With r2SCAN+U, we obtain for the (20-21) surface of MnS [P63/mmc] a surface energy of 0.7 J/m2.
With r2SCAN+rVV10, we obtain for SiS2 [P-4m2] a shear modulus of 21 GPa and a Young's modulus of 53 GPa.